{"formula": "m-hafnium oxide", "case": "arsenic atom occupying a hafnium lattice site, charge -2, spin 1/2, about C1 symmetry, nucleus: O with 3 Hf at 2.05 to 2.15 Å, 2.95 Å from the atom with the most spin", "xc": "r2SCAN on HSE06 geometries", "remark": "this charge is never the stable one", "¹⁷O quadrupolar coupling constant C_Q [MHz]": 0.89, "local spin population from Voronoi analysis [electrons]": 0.020}
{"formula": "low quartz (silica)", "case": "technetium atom occupying a silicon lattice site, charge +2, spin 1/2, about C2 symmetry, nucleus: O with 2 Si at 1.58 to 1.62 Å, 3.91 Å from the atom with the most spin, mean of 2 alike", "xc": "r2SCAN on HSE06 geometries", "¹⁷O quadrupolar coupling constant C_Q [MHz]": -5.23, "local spin population from Voronoi analysis [electrons]": 0.001}
{"formula": "corundum (alumina)", "case": "oxygen interstitial, charge +2, spin 1, about C1 symmetry, nucleus: O with 1 O at 1.33 Å and 3 Al at 1.88 to 2.18 Å, 1.33 Å from the atom with the most spin", "xc": "r2SCAN on HSE06 geometries", "remark": "a lower, rearranged state exists; the ground state is unsure", "¹⁷O quadrupolar coupling constant C_Q [MHz]": -15.0, "local spin population from Voronoi analysis [electrons]": 0.254}
{"formula": "InGaZnO4", "sg": "P2/m", "case": "Ag on Ga's site, Ga and Zn ordered in rows, charge -1, spin 1/2, about Cs symmetry, nucleus: O with 2 Zn at 1.91 Å, 1 Ga at 1.96 Å and 1 Ag at 2.23 Å, 2.23 Å from the atom with the most spin", "xc": "r2SCAN on HSE06 geometries", "¹⁷O quadrupolar coupling constant C_Q [MHz]": 0.36, "local spin population from Voronoi analysis [electrons]": 0.072}